First-principles data

| crystal | symmetry | system | functional | result |
|---|---|---|---|---|
| YBrClI | P-1 | +1% axial strain along [010] at fixed cross-section | HSE06+D3(BJ) | electron effective mass m* 1.12 m_0 |
| ZrNbZn6 | Amm2 | - | PET-MAD-S 1.6 (machine-learned potential) | heat of formation -0.26 eV atom⁻¹ |
| MnRuRhGe | F-43m | - | PBEsol | net magnetization 1.00 Bohr magnetons per atom |
| cubic K2TeBr6 | Fm-3m | -3% uniaxial strain along [001] | GW (G0W0 from r²SCAN) | computed smallest direct gap 3.747 eV |